a-HfO₂ (6.7 OH/nm²), reaction MoCl5 → MoCl4* + Cl* at a full inhibitor layer of acetylacetone (enol) (bound by Hacac + OH* → C5H7O2* + H2O; 3.3 per nm²), 1.19 nm² of surface per supercell
functional: rev-vdW-DF2//r²SCAN+rVV10
remark: not checked against measurements; in the adsorbed product the ligand only bridges to the surface; one patch of a glass that a learned potential made
energy of the adsorbed products relative to the separated reactants: 0.67 eV